## bare (110) face of RuAl, N atom (in C6H18N3Sn; bonded to 2 C and Sn, and to Al of the surface) of reacted Sn(NMe2)4 (split into C6H18N3Sn (on Al and Ru) and C2H6N (on Al and Ru)), θ = 1.00 nm⁻²
r2SCAN on r2SCAN+rVV10 geometries results
remark: other products may be lower
Q_Bader of N (ground state): -1.38 e
N Bader charge (core-hole state, incl. hole charge): -1.28 e
core-hole-induced increase in the adsorbate's Bader electron count (overestimates CT): 0.58

## gaseous dimethylzinc (ZnMe2), Zn atom (bonded to 2 C), isolated gas-phase molecule
RPBE ΔSCF on r2SCAN+rVV10 geometries results
remark: its lab check passed, but lacked some of these elements; its calibration, in a metal, may not carry over
Zn 2p3/2 binding energy (referenced to the vacuum level, calibrated to one measured line): 1028.56 eV

## reaction NH3* + Cl* → NH2* + HCl* on Al-terminated γ-TiAl(110)
harmonic transition-state theory on optB88-vdW//rev-vdW-DF2 results
remark: the same calculation in rev-vdW-DF2 missed its lab check on barriers
base-10 logarithm of the per-site reverse rate constant in s⁻¹ at 300 °C and unit coverages: 8.0

## V_O in a-In-Zn-O (In:Zn = 1:1), 162-atom model no. 4
HSE06 (relaxed in HSE06) results
remark: a learned potential made the glass; not checked against measurements; the highest saddle's energy is only estimated
Em (long-range, from the deepest site), q = +2: 1.47 eV